Mo(110), with half a layer of O in threefold hollows (2×1), surface Mo atom (bonded to 2 O and 10 Mo, and to O of the adsorbate; 1.1 Å below the adsorbate-free surface's top heavy atom) beside intact adsorbed CO2, coverage 0.89 per nm² by PBEsol ΔSCF on r2SCAN+rVV10 geometries => Mo 3d5/2 core-electron binding energy (CEBE) from EF on a scale anchored to one measured line 228.40 eV, XPS chemical shift of Mo 3d5/2 from the substrate component 0.50 eV